| Crystal | Case | Method | Remark | Harmonic wavenumber of the lowest mode in the band [cm^-1] | ν̃_harm of the band's highest-wavenumber component [cm^-1] |
|---|---|---|---|---|---|
| α-cristobalite SiO₂(101) surface with 4.9 single silanol groups per nm² | band of the Si-O stretch of OH bonded to Si (mixed with the motion of the slab's own bonds; the lower in wavenumber of 2 such; 2 modes per cell) at the reacting site after the step O-H* + Si(nPr)(OMe)3 → O-Si(nPr)(OMe)2* + MeOH, supercell cross-section 1.6 nm² | r²SCAN+rVV10 | such values missed their lab check in r2SCAN+rVV10; the product may have lower forms | 904 | 910 |